Within r2SCAN+rVV10, the reaction Ru(EtCp)(dmpd) → C14H19Ru* + H* (by C-H scission; Ru(EtCp)(dmpd) = (2,4-dimethylpentadienyl)(ethylcyclopentadienyl)ruthenium) at a full inhibitor layer of ethanol (bound by EtOH → C2H5O* + ½ H2; 5.7 per nm²), less one molecule per cell, on pristine Ru(0001) (1.57 nm² of surface per supercell) (remark: the inhibitors move aside, over an unknown barrier) is found to have a reacting C-H distance at the transition state of 1.53 Å, a reacting H-Ru distance at the transition state of 1.68 Å and a reacting C-Ru distance at the transition state of 2.31 Å.
Within optB88-vdW//r2SCAN+rVV10, the reaction O-H* + MoCl5 → O-MoCl4* + HCl at a full inhibitor layer of trimethoxy(propyl)silane (bound by Si(nPr)(OMe)3 + H* → SiC5H13O2* + CH4O; 2.5 per nm²) on a-HfO2 with a surface OH coverage of 6.7 per nm² (1.19 nm² of surface per supercell) (remark: not checked against measurements; one patch of a glass that a learned potential made; other bonds change too) is found to have a reaction energy (from the separated reactants to the separated products) of 1.31 eV.
Within optB88-vdW//r2SCAN+rVV10, the reaction Mo(C6H6)2 → C12H11Mo* + H* (by C-H scission) at a full inhibitor layer of butanethiol (bound by BuSH → C4H9S* + ½ H2; 6.1 per nm²), less one molecule per cell, on bare W(110) (1.48 nm² cell) (remark: not checked against measurements; a structure isn't fully relaxed; the inhibitors move aside, over an unknown barrier; the reference layer relaxed to a lower form) is found to have a reaction energy (from the separated reactants to the adsorbed products) of 1.04 eV.
Within optB88-vdW//r2SCAN+rVV10, the reaction RuCpEt(CO)2 → Ru(C5H5)Et(CO)* + CO* (RuCpEt(CO)2 = dicarbonyl(cyclopentadienyl)(ethyl)ruthenium) at a full inhibitor layer of bis(dimethylamino)dimethylsilane (bound by SiMe2(NMe2)2 → SiC4H12N* + C2H6N*; 1.1 per nm²) on pristine TiN(100) (1.78 nm² of surface per supercell) (remark: not checked against measurements; from a constrained structure, not a true saddle; its electronic state is in doubt) is found to have an activation barrier (from the adsorbed state) of 1.36 eV.
The reaction C2H3O2* + H2 → AcOH + H* at a full inhibitor layer of acetic acid (bound by AcOH → C2H3O2* + ½ H2; 5.2 per nm²) on bare TaN(100) (cubic, distorted) (1.54 nm² of surface per supercell) was studied in optB88-vdW//r2SCAN+rVV10 (remark: r2SCAN+rVV10 missed its lab check on layers' densities and losses; a structure isn't fully relaxed; the ideal slab's distortion is peculiar to this cell; the top comes before the co-reactant splits), where its activation barrier (from the adsorbed state) equals 1.21 eV and its transition-state energy (relative to the separated reactants) equals 1.13 eV.
Within r2SCAN+rVV10, the reaction SiH3Cl → SiH3* + Cl* (with one of the surface's OH pulled off it and onto the Si in the product's settled form, so that the unit has no bond to the surface) on a-Al2O3 with a surface OH coverage of 7.2 per nm² (1.11 nm² of surface per supercell) (remark: one patch of a glass that a learned potential made; the slab has a lower form) is found to have a Bader charge of the reacting Al atom at the transition state of 2.59 e, a Bader charge of the reacting O atom at the transition state of -1.49 e, a Bader charge of the reacting Si atom at the transition state of 2.89 e and a Bader charge of the reacting Cl atom at the transition state of -0.79 e.
Within r2SCAN+rVV10, the reaction C5H7O2* + H2O → Hacac + OH* at a full inhibitor layer of acetylacetone (enol) (bound by Hacac + OH* → C5H7O2* + H2O; 2.5 per nm²) on disordered RuO2 adlayer on Ru(0001) with surface OH coverage of 3.8 per nm² (model of native RuOx on Ru) (1.57 nm² of surface per supercell) (remark: this method missed its lab check on layers' densities and losses; a higher saddle may lie on the way; an unconfirmed saddle; one patch of a glass that a learned potential made; the saddle covers only an earlier part of the step) is found to have an activation barrier (from the adsorbed state) of 1.04 eV and a transition-state energy (relative to the separated reactants) of -0.21 eV.
MoCl5 adsorbed on a full inhibitor layer of iodoethane (bound by EtI → C2H5* + I*; 2.6 per nm²) on bare Mo(110) (1.54 nm² cell) was studied in r2SCAN+rVV10 (remark: not checked against measurements; the inhibitors move aside, over an unknown barrier), where its molecular adsorption energy (negative if bound) equals -4.15 eV.
Within optB88-vdW//r2SCAN+rVV10, the reaction O-H* + Mn(iPr-amd)2 → O-Mn(iPr-amd)* + HiPr-amd (Mn(iPr-amd)2 = bis(N,N'-diisopropylacetamidinato)manganese) on a-SiO2 with a surface OH coverage of 4.1 per nm² (1.45 nm² of surface per supercell) (remark: not checked against measurements; one patch of a glass that a learned potential made; the slab has a lower form) is found to have a reaction energy (from the separated reactants to the adsorbed products) of -2.60 eV, a reaction energy (from the separated reactants to the separated products) of -0.60 eV, a reaction energy (from the separated reactants to the separated products, with the surface annealed) of -0.88 eV and a desorption energy of the gaseous product of 1.99 eV.
Within transition-state theory on r2SCAN+rVV10, the reaction O-H* + Ru(tmm)(CO)3 → O-Ru(CO)3(tmm·H)* (Ru(tmm)(CO)3 = tricarbonyl(trimethylenemethane)ruthenium) on Si(100)-(2×1), with one OH and one H on each dimer, and every OH on the same side of the row (1.18 nm² cell, gas at 10 Pa) (remark: this method missed its lab check on sticking probabilities; the product can fall back, so it assumes a further step that takes 1 s) is found to have a log10 of the net rate per site in s⁻¹, ignoring competing reactions (150 °C) of -8.2, a log10 of the net rate per site in s⁻¹, ignoring competing reactions (250 °C) of -9.2, a log10 of the net rate per site in s⁻¹, ignoring competing reactions (350 °C) of -10.0 and a log10 of the net rate per site in s⁻¹, ignoring competing reactions (450 °C) of -10.5.
The reaction O-H* + Ru(cymene)(chd) → O-Ru(cymene)(chd·H)* (Ru(cymene)(chd) = (1,3-cyclohexadiene)(p-cymene)ruthenium) on amorphous MoO3 with 4.1 OH/nm² (model of the native oxide on Mo) (1.46 nm² slab cell, gas phase at 10 Pa) was studied in transition-state theory on HSE06-D3(BJ)//r2SCAN+rVV10 (remark: r2SCAN+rVV10 missed its lab check on sticking probabilities; a lower path may exist; an upper limit; from a constrained structure, not a true saddle; one patch of a glass that a learned potential made; with estimated vibrations), where its log10 of the rate constant of the reaction from the adsorbed state in s⁻¹ (250 °C) equals -2.7.
The reaction C4H7O2* + H2 → nPrCOOH + H* at a full inhibitor layer of butanoic acid (bound by nPrCOOH → C4H7O2* + ½ H2; 6.1 per nm²) on pristine Cu(111) (1.48 nm² slab cell, gas phase at 10 Pa) was studied in transition-state theory on optB88-vdW//r2SCAN+rVV10 (remark: r2SCAN+rVV10 missed its lab check on layers' densities and losses), where its Arrhenius activation energy of the reaction from the adsorbed state (250 °C) equals 0.57 eV, its log10 of the rate constant of the reaction from the adsorbed state in s⁻¹ (250 °C) equals 7.4, its log10 of the reverse rate constant in s⁻¹ (250 °C) equals 7.3 and its log10 of the reaction probability per collision (250 °C) equals -8.9.
Within r2SCAN+rVV10, an inhibitor layer of trimethoxy(propyl)silane (bound by Si(nPr)(OMe)3 + H* → SiC5H13O2* + CH4O) on OH-terminated wz-CoO(0001), 5.7 bridge-bonded OH per nm², a model for cobalt's native oxide (in-plane cell area 1.40 nm², areal density of 0.7 molecules/nm²) is found to have a fraction of the surface covered by the molecules' van der Waals spheres of 0.35, a diameter of the widest opening of 7.2 Å and a mean height of the molecules' top atoms above the surface of 3.5 Å.
Within transition-state theory on rev-vdW-DF2//r2SCAN+rVV10, the reaction Ru(tmm)(CO)3 → Ru(tmm)(CO)2* + CO* (Ru(tmm)(CO)3 = tricarbonyl(trimethylenemethane)ruthenium) at a full inhibitor layer of 3-hexyne (bound by hexyne → C6H9* + ½ H2; 3.0 per nm²), less one molecule per cell, on pristine Pt(111) (1.67 nm² slab cell, gas phase at 10 Pa) (remark: not checked against measurements; from a constrained structure, not a true saddle; the product can fall back, so it assumes a further step that takes 1 s; the top may be a constrained point on the way into the layer; with estimated vibrations) is found to have a log10 of the net rate per site in s⁻¹, ignoring competing reactions (150 °C) of -2.2, a log10 of the net rate per site in s⁻¹, ignoring competing reactions (250 °C) of -4.3 and a log10 of the net rate per site in s⁻¹, ignoring competing reactions (350 °C) of -5.7.
The reaction O-H* + Ru(cymene)(chd) → O-Ru(chd)(cymene·H)* (Ru(cymene)(chd) = (1,3-cyclohexadiene)(p-cymene)ruthenium) on hydroxylated monoclinic ZrO2(-111), with 4.5 bridging OH per nm² (1.33 nm² cell, gas at 10 Pa) was studied in transition-state theory on HSE06-D3(BJ)//r2SCAN+rVV10 (remark: r2SCAN+rVV10 missed its lab check on sticking probabilities; a lower path may exist; with estimated vibrations), where its log10 of the rate constant of the reaction from the adsorbed state in s⁻¹ (250 °C) equals -4.4.
Within transition-state theory on rev-vdW-DF2//r2SCAN+rVV10, H2 adsorbed on amorphous WO3 with 4.1 OH per nm² (a model of tungsten's native oxide), carrying the product of O-H* + Ru(cymene)(chd) → O-Ru(chd)(cymene·H)* (1.46 nm² slab cell, gas phase at 10 Pa) (remark: not checked against measurements; one patch of a glass that a learned potential made) is found to have a log10 of the equilibrium fractional coverage by the intact molecule, ignoring reactions (250 °C) of -7.0.